First-principles data

LDA run on GeSn in Pmna, on the lattice of SiSn finished: density of states within about 0.2 eV of the Fermi energy = 0.068 states/eV per atom
PBEsol run on MnGaF6 in R-3 finished: density of states within about 0.2 eV of the Fermi energy = 0.383 states/eV per atom, spin polarisation in the vicinity of the Fermi level = 100 %, maximum site-projected spin moment = 3.407 μ_B